crystal, space group, theory, theoretical smallest direct gap [eV]
Rb2PaMoO6, "I4/mmm, #139", DFT-HSE06, 1.69